| Formula | Case | Functional | Remark | Energy of adsorption of the unreacted species (exothermic taken as negative) [eV] |
|---|---|---|---|---|
| α-cristobalite SiO2(101) with 4.9 single silanols per nm² | reaction O-AlBr2* + H2O → O-AlBr(OH)* + HBr (co-reactant's ligand exchange; following O-H* + AlBr3 → O-AlBr2* + HBr; the grafted Al is bonded to one O and one OH of the surface), 1.63 nm² cell | r2SCAN+rVV10 | not checked against measurements; includes a rearrangement of the surface | -1.10 |